Q: What does DFT-PBE give for PtCoFe2 (Pmm2, #25) (under biaxial strain of +0.8% in the (001) plane)?
A: The longest center-to-vertex distance in the Co coordination polyhedron is 2.949 Å.

Q: What does DFT-PBEsol give for Ni3PtCo3Fe (Pmm2, #25) (under uniaxial strain of -1.2% in the [010] direction)?
A: The longest center-to-vertex distance in the Co coordination polyhedron is 2.581 Å and the average lateral strain is 0.318 %.